Calculated properties

formula & symmetry & system & functional & cell volume per atom [Å^3/atom] \\
\hline
intermetallic Hf3Fe2Ni & I4/mmm & I4/mmm order with 67% unlike pairs & r2SCAN & 15.4 \\